LaLuNb$_{2}$O$_{8}$ (space group Cm) ((001) biaxial strain, ε = -2%) was studied in r²SCAN+rVV10, where its energy relative to the unstrained structure equals 7.956 meV atom⁻¹ and its mean biaxial stress (tension positive) equals -4.748 GPa.